Simulation summary

## LaPtGa<sub>2</sub> (Cmcm, No. 63)
DFT-PBEsol results
bulk modulus B<sub>0</sub>: 102 GPa

## Ti<sub>8</sub>N<sub>4</sub>O (P-4m2, No. 115)
SCAN results
average DOS within approximately ±0.4 eV of the Fermi level: 0.583 states/eV per atom

## MgYAu<sub>2</sub> (P6<sub>3</sub>/mmc, No. 194), (10-10)-oriented surface, slab thickness = 12.0 Å
PET-MAD-S 1.6 (machine-learned potential) results
specific surface energy: 1.4 J m⁻²

## Rb<sub>2</sub>MnF<sub>5</sub> (P4/mmm, No. 123), substitutional Mg impurity at the Mn site, 1-in-4 replacement
DFT-HSE06 results
calculated energy separation between the highest filled and lowest empty states: 2.335 eV
total spin moment per cell: 3 μB
largest atomic spin magnetic moment: 3.470 μB

## Ba2CaRuO6 (I4/m), S substituting for O (site 1 of 2), 16.7% S
MN15-L results
remark: not the ground state
average DOS within approximately ±0.4 eV of the Fermi level: 0.443 states/eV per atom
spin polarisation of the electronic states near the Fermi level: 64.64 %
total spin moment per cell: 2 μB
largest atomic spin magnetic moment: 1.530 μB

## Ca2PdAu3In2 (P3m1), Ba substituting for Ca (14-fold site), 1 in 8
DFT-PBEsol results
ΔE<sub>sub</sub>: 0.8 eV

## Cs<sub>3</sub>Ag<sub>3</sub>P<sub>2</sub> (R-3m, No. 166)
PET-OMat-S+D3(BJ) (machine-learned potential) results
elastic stiffness c44: 6.11 GPa
Poisson's ratio (Hill): 0.375
longitudinal wave speed c<sub>L</sub> in a polycrystal: 2.300 km s⁻¹
polycrystalline shear wave velocity: 1.029 km s⁻¹
Debye characteristic temperature from elastic data: 109.9 K

## Mg2LaSnGe (I4mm), (100) surface, 11.0 Å film
DFT (LDA) results
remark: doubtful: it includes the strain energy of another functional's geometry
specific surface energy: 1.1 J m⁻²

## HfWO5 (C2/m), neutral Xe interstitial, 28-atom cell, from the pure elements
DFT-PBEsol results
formation energy E<sub>f</sub>: 2.9 eV

## Ga<sub>3</sub>NPAs (P3m1, No. 156), neutral missing As atom (site 1 of 2), 36-atom cell, chemical potentials of the pure elements
optPBE-vdW results
remark: doubtful: it includes the strain energy of another functional's geometry
formation energy E<sub>f</sub>: 1.3 eV

## Ta4ZnGaC2 (P-6m2)
SevenNet-l3i5 (machine-learned potential) results
E<sub>form</sub>: -0.5 eV atom⁻¹

## YScAuAg (P4mm), (110) surface, 4.9 Å film
TM results
remark: doubtful: it includes the strain energy of another functional's geometry
specific surface energy: 1.3 J m⁻²